Simulation summary

HfIrGe (Pnma), (101) surface / r²SCAN / γ$_{surf}$ 1.92 J/m²
orthorhombic CdInSbTe (Pca2$_{1}$) / r²SCAN+rVV10 / heat of formation -0.34 eV/atom
tetragonal Ga$_{2}$AsP(114) slab (P$\bar{4}$m2) / r²SCAN / γ$_{surf}$ 0.79 J/m²
LiPtGe (P63/mmc) / r²SCAN / width of the energy window where the principal components of Re ε differ in sign 0.00 eV / CIE 1976 a,b chroma 20 / lightness in CIE L*a*b* colour space 90 / a* (redness/greenness) -3 / colour coordinate b* 20 / plasma energy (minimum over polarisation directions) 7.09 eV
monoclinic lithium niobium oxide LiNb$_{7}$O$_{12}$ (P2$_{1}$/c) / r²SCANh / heat of formation -2.61 eV/atom
tetragonal intermetallic Zr$_{3}$Ru (P4/mmm) / linear response in PBEsol / electron-phonon mass enhancement parameter λ 0.53
orthorhombic tantalum boride Ta$_{5}$B$_{6}$ (Cmmm) / r²SCAN+rVV10 / heat of formation -0.87 eV/atom
orthorhombic NiSO$_{4}$ (Pnma), temperature: 300 / r²SCAN+U (remark: without scattering by spins) / maximum directional κ$_{L}$ at 300 K from the r2SCAN+U phonon Boltzmann transport equation 4.37 W m-1 K-1 / average lattice thermal conductivity of the isotopically pure crystal at 300 K (BTE, r2SCAN+U) 3.76 W m-1 K-1 / κ$_{L}$ along a at 300 K (BTE, r2SCAN+U) 4.37 W m-1 K-1 / b-axis κ$_{L}$ at 300 K from the phonon BTE with r2SCAN+U 3.49 W m-1 K-1 / lattice thermal conductivity along the c axis at 300 K (BTE, r2SCAN+U) 3.27 W m-1 K-1
orthorhombic Ni$_{8}$Ge$_{2}$B$_{3}$ (Pmmn) / r²SCAN+rVV10 / imaginary part of the interband dielectric function averaged over 800–2500 nm 38.0 / mean absorption cross section per unit volume of a small sphere in water at wavelengths from 700 to 1350 nm 4.0 μm² per μm³ / mean absorption cross section per unit volume of a small sphere in water at wavelengths from 400 to 700 nm 16.1 μm² per μm³
monoclinic silver cadmium indium sulfide AgCdInS$_{3}$ (Cm) / HSE06 / calculated VBM–CBM gap 1.26 eV
monoclinic silver bismuth oxide AgBi$_{3}$O$_{6}$ (P2/m) / r²SCANh / calculated direct gap E$_{g}$^dir 1.52 eV / calculated E$_{gap}$ with SO coupling 1.38 eV / theoretical density 9.07 g/cm^3 / ΔE vs. competing phases 73 meV per atom
orthorhombic Cu$_{2}$SiS$_{3}$ (Cmc2$_{1}$) / HSE06 / heat of formation -0.58 eV/atom
Mg2SnGeP4 (I-4) / r²SCAN+rVV10 / net magnetization 0.00 μ_B/atom
MnCoGa (P3m1), (0001) surface / r²SCAN / γ$_{surf}$ 2.04 J/m²
trigonal zirconium tin selenide ZrSnSe$_{4}$ (P$\bar{3}$m1) / evGW0 / calculated VBM–CBM gap 1.28 eV
Ba2CaTeO6 (Fm-3m) / HSE06 / high-frequency relative permittivity 3.53 / lowest zone-center optical phonon frequency -34 1/cm / highest zone-centre vibrational frequency including the LO shift 764 1/cm
cubic calcium zirconium sulfide Ca$_{6}$ZrS$_{8}$ (Fm$\bar{3}$m) / r²SCAN / net magnetization 0.00 μ_B/atom
LuBi2O4Cl (P4/mmm) / rev-vdW-DF2 / calculated VBM–CBM gap 1.18 eV
triclinic zirconium tin oxide Zr$_{3}$SnO$_{8}$ (P$\bar{1}$) / r²SCAN / mean atomic volume 11.8 A^3/atom
rhombohedral strontium hafnium oxide Sr$_{4}$HfO$_{6}$(12$\bar{3}$2) slab (R$\bar{3}$c) / r²SCAN / γ$_{surf}$ 1.04 J/m²
orthorhombic strontium titanium oxide SrTiO$_{3}$ (Amm2), wavelength: 589 / HSE06 with independent particles, at long wavelengths / long-wavelength refractive index (HSE06-IPA) 2.14 / HSE06 independent-particle birefringence in the long-wavelength limit 0.013; vs experiment: SrTiO3 (Pm-3m): refractive index 2.3853 (at 640 nm); SrTiO3 (phase not stated): size of the birefringence 0.001 (single crystal, 99% 18O-substituted, ferroelectric, approximate low-temperature maximum, zero field, rotating analyzer)
monoclinic cesium beryllium oxide Cs$_{2}$BeO$_{2}$(001) slab (P2$_{1}$/c) / r²SCAN / γ$_{surf}$ 0.19 J/m²
monoclinic Zn$_{2}$Si$_{2}$SbAs$_{3}$ (C2) / a photodiode's simulation (drift-diffusion, with HSE06's gap and carriers and r²SCAN+rVV10's spectrum) / photodiode cut-off frequency 82.00 GHz / product of 3 dB bandwidth and QE 5.38 GHz / J$_{sat}$ 37239.3 A/cm²
rhombohedral As$_{2}$Te$_{2}$S (R$\bar{3}$m) / Boltzmann equation in r²SCAN+rVV10 / average relative linewidth ⟨Γ/ω⟩ at 300 K from the r2SCAN phonon Boltzmann equation 38.94 %